Computed values

Formula	Functional	Remark	Enthalpy of reaction at 298 K [kJ mol⁻¹]
the gas-phase reaction CuI → Cu + I	rev-vdW-DF2//PBE0-D3(BJ)	not checked against measurements	265.8